[r²SCAN] Ru(0001)/bcc Ta(110) CSL heterointerface containing In, most stable site, one solute atom per 0.76 nm², matched at 6:5 surface cells, rotated by 19.5°, Ta strained by 0.2% and -1.8% (remark: an idealized interface, with no sites tried inside the Ta): minimum In-Ru distance from the solute = 2.70 angstrom, minimum In-Ta distance from the solute = 2.81 angstrom, Bader charge of solute In = 0.28 e, Voronoi volume of the In solute = 15.5 Å3